When Ga substituting for Si (site 2 of 2) in Hf3Si3N8 (C2) (1 in 6) is calculated with LAK, the cell spin magnetic moment is 1 μB and the largest atomic spin magnetic moment is 0.206 μB.
When a substitutional Sb impurity at the Co site (SbCo) in B2 Co1 O4 (C2/c, No. 15) (25% Sb-doped) is calculated with DFT (PBEsol) (remark: not the ground state), the cell spin magnetic moment is 8 μB and the largest atomic spin magnetic moment is 2.496 μB.
We ran r2SCAN+D3(BJ) on a neutral vacancy on the I sublattice (VI) (site 4 of 4) in I4 Te1 (P-1, No. 2) (30-site supercell) and found that its cell spin magnetic moment is 1 μB and its largest atomic spin magnetic moment is 0.305 μB.
We ran MS1 on a substitutional Te impurity at the Br site (TeBr) in Br2 H4 Mn1 O2 (C2/m, No. 12) (1 in every 8 substituted) (remark: not the ground state) and found that its cell spin magnetic moment is 19 μB and its largest atomic spin magnetic moment is 4.553 μB.
We ran DFT (PBEsol) on a substitutional N impurity at the O site (NO) in Cl4 O2 Pu1 Rb2 (C2/m, No. 12) (12.5% N-doped) and found that its cell spin magnetic moment is 7 μB and its largest atomic spin magnetic moment is 1.633 μB.
We ran BLYP on a substitutional N impurity at the O site (NO) (site 2 of 3) in Hf2 O9 Pb3 Sn1 (P3m1, No. 156) (1 in every 18 substituted) and found that its cell spin magnetic moment is 1.001 μB and its largest atomic spin magnetic moment is 0.490 μB.
We ran r2SCAN+D3(BJ)-ATM on a substitutional Sb impurity at the Sn site (SbSn) in Se4 Sn1 Zn2 (I-42m, No. 121) (1 in every 5 substituted) and found that its cell spin magnetic moment is 1 μB and its largest atomic spin magnetic moment is 0.142 μB.
We ran DFT (r2SCAN) on Cr substituting for Mn in Sc2Mn2O7 (Fd-3m) (1 in 8) and found that its cell spin magnetic moment is 23 μB and its largest atomic spin magnetic moment is 2.682 μB.